{"compound": "alpha-quartz O2Si", "space_group": "P3221", "system": "complex formed by P at the Si position and C at the O position (P(Si)–C(O)), M_tot = 0 μ_B at q = +3, M_tot = 1 μ_B at q = +2", "method": "r²SCAN", "remark": "one charge is never the lowest (negative U); the pair isn't bound at some charges; an unsure charge correction; one vibration describes it poorly; such values missed their lab check", "Huang–Rhys S of the final charge state +3 after a vertical transition at the geometry of charge state +2": 79, "energy of the effective phonon mode at charge +3, 1D configuration coordinate for the +3/+2 transition [meV]": 17, "Huang–Rhys S of the final charge state +2 after a vertical transition at the geometry of charge state +3": 52, "energy of the effective phonon mode at charge +2, 1D configuration coordinate for the +3/+2 transition [meV]": 49, "emission bandwidth at 0 K for electron capture by a center of charge +3 [eV]": 0.52}
{"compound": "(-111) surface of monoclinic HfO2, hydroxylated with 2.3 terminal and 2.3 bridging OH groups per nm², after exchange of OH for F at 3.1 per nm²", "system": "recoil ejection of HfF from the surface, outward-normal kick to the whole HfF group, 5 Hf-O and 1 Hf-F bonds to the surface, Hf 1.85 Å below the highest atom, 1.31 nm² cell, 0 K", "method": "r²SCAN", "remark": "not checked against measurements", "energy to remove a neutral HfF fragment to infinity without any relaxation [eV]": 20.57}